Simulation summary

DD-RSH-CAM predicts that $\mathrm{Cl_{i}}$ in indium antimonide (InSb) has a closest chlorine–indium distance, charge state +1 of 2.50 angstrom. DD-RSH-CAM predicts that $\mathrm{Cl_{Se}}$ in gamma-InSe (space group R3m) (at the 3a Wyckoff position with 3 In nearest neighbours, average distance 2.65 Å) has a closest chlorine–indium distance, charge state -1 of 2.47 angstrom and a Cl displacement from the ideal lattice site, charge state -1 of 0.86 angstrom.